| crystal | symmetry | system | method | result |
|---|---|---|---|---|
| MnFe2Ni3 | P4/mmm | - | MEAM (force field) | average volume per atom 11.6 Å3/atom |
| hexagonal ScMg<sub>2</sub>Se<sub>3</sub>F | P-6m2 | +3% biaxial strain in the (0001) plane | PBEsol | low-frequency dielectric constant 31.4 |
| Rb3NbO8 | I-42m | on the lattice of K3NbO8 | PBE | softest optical mode frequency at q = 0 (negative if unstable) 44.43 cm⁻¹; direction-averaged optical dielectric constant 2.863; direction-averaged n(0) 1.692; birefringence Δn (n<sub>e</sub> − n<sub>o</sub>) -0.004 |
| ZrSSe | - | sheet, +0.5% biaxial strain in its plane | r²SCAN | hole effective mass m<sub>h</sub>* harmonically averaged over directions 0.226 m0 |